Simulation summary

Compound; Case; Theory; Remark; Transition-state level on the energy profile, with the gas-phase reactant as zero [eV]
reaction Ir(EtCp)(chd)* → Ir(chd)* + (EtCp)* on Ir(111) precovered with 5.6 CO per nm²; 1.61 nm² cell, chd: 1,3-cyclohexadiene; RPBE//rev-vdW-DF2; "any barrier to entering the layer is left out; DFT didn't follow the whole path; the saddle is mainly another motion than the bond's breaking"; 2.81
reaction RuCp2* → Ru(cyclo[CCHCHCHCH])(Cp)* + H* on Ru(10-15) precovered with 1.8 (Cp) per nm²; surface cell area 1.69 nm²; r2SCAN+rVV10//rev-vdW-DF2; the same calculation in rev-vdW-DF2 missed its lab check on clean surfaces' barriers; -2.55